Computed values

Q: What does rev-vdW-DF2 give for Al(CH2CHCH2)(CH3) on the Al-terminated (10-11) surface of Ni2Al3?
A: The shortest bond from adsorbate Al to surface Al is 2.57 Å, the d(C_ads–Al_surf), shortest is 2.05 Å, the d(C–C) in the adsorbate is 1.54 Å and the longest Al–C bond in the adsorbed species is 2.30 Å.

Task: estimate the rev-vdW-DF2 result for Al(CH3)2 adsorbed on Al-terminated γ-TiAl(110) precovered with 3.7 CH3CH(CH3)O per nm² (surface cell area 1.37 nm²) (remark: the layer rearranges into a higher form than its reference, and a lower one may exist; the search may have missed a lower arrangement of the layer).
Answer: shortest bond from adsorbate Al to surface Al 2.89 Å, d(Al_ads–Ti_surf), shortest 3.08 Å, longest Al–C bond in the adsorbed species 2.02 Å and longest C–H bond in the adsorbed species 1.11 Å

Task: estimate the rev-vdW-DF2 result for Al(N(CH3)2)2Cl* on D0₂₃-ZrAl3(110) (Al-terminated).
Answer: shortest bond from adsorbate Al to surface Al 2.82 Å, d(Al_ads–Zr_surf), shortest 2.96 Å, d(N_ads–Al_surf), shortest 2.02 Å, longest Al–N bond in the adsorbed species 2.02 Å, longest C–N bond in the adsorbed species 1.49 Å and aluminum–chlorine bond length in the adsorbate 2.20 Å